First-principles data

According to LDA, Sb$_2$Al$_2$N$_3$P (space group P3m1) has a formation energy per atom of -0.54 eV/atom.

At the GGA-PBEsol level, BaCdOSe (space group P6$_3$mc) shows a formation energy per atom of -1.69 eV/atom.

At the GGA-PBEsol level, NiCu$_2$Al (space group F-43m) shows a formation energy per atom of -0.28 eV/atom.

At the r²SCAN level, Sr$_2$CdSi (space group Amm2) shows a formation energy per atom of -0.38 eV/atom.

According to HSE, LiBC4As4 (space group P-43m) has a formation energy per atom of 1.08 eV/atom.

At the GGA-PBEsol level, Mg$_2$Sc$_2$Cu$_3$Zn (space group P-4m2) shows a formation energy per atom of -0.23 eV/atom.

According to r²SCAN, Zr$_2$TiAuN (space group P4/mmm) has a formation energy per atom of -1.12 eV/atom.

According to optB88-vdW, TaRh$_2$Ru (space group P4/mmm) has a formation energy per atom of -0.47 eV/atom.

According to GGA-PBEsol, ordered Cd$_{0.25}$Mg$_{0.75}$O (space group R3m) has a formation energy per atom of -2.19 eV/atom.

At the PET-OMAD-S (machine-learned potential) level, Mo2Ru2CN (space group Imm2) shows a formation energy per atom of 0.07 eV/atom.

At the HSE level, SrNb$_2$Au$_2$ (space group I4/mmm) shows a formation energy per atom of 0.04 eV/atom.

At the r2SCAN+D4 level, Cs$_3$K$_2$AuSb$_2$ (space group R-3m) shows a formation energy per atom of -0.61 eV/atom.

At the r2SCAN+D3(BJ)-ATM level, Hf$_2$TiTe$_6$ (space group P-3m1) shows a formation energy per atom of -0.93 eV/atom.

At the r²SCAN level, Al$_4$N$_3$P (space group Pmm2) shows a formation energy per atom of -1.18 eV/atom.

At the HSE level, SrNiZnGe$_2$ (space group I4mm) shows a formation energy per atom of -0.37 eV/atom.

According to r2SCAN+rVV10, MoNi2Al (space group P4/mmm) (remark: doubtful: it includes the strain energy of another functional's geometry) has a formation energy per atom of -0.31 eV/atom.